## amorphous In-Zn mixed oxide with a molar In-to-Zn ratio of 1:5, Zn atom (with a share of the trapped electrons; neighbours O at 1.90 and 2.11 Å; H at 1.60 Å; nearest metal Zn at 2.88 Å; 1.6 Å from the defect) at an O vacancy with one H 2.3 Å away (charge -1; as H on metal; the missing O was bonded to 1 In and 4 Zn; the metals nearest to the vacant site are Zn at 1.5 Å, Zn at 1.7 Å, Zn at 2.0 Å, Zn at 2.4 Å and In at 2.4 Å)
HSE06 ΔSCF on r2SCAN geometries results
remark: not checked against measurements; a learned potential made the glass; it may ionize in a larger cell; metals trap two of the electrons, and in HSE06 such forms are almost never as stable as charge +1; without the cell's charged background, about 0.2 eV higher per unit of positive charge
core-level Zn 2p binding-energy shift (relative to its element's mean in the defect-free film): 0.75 eV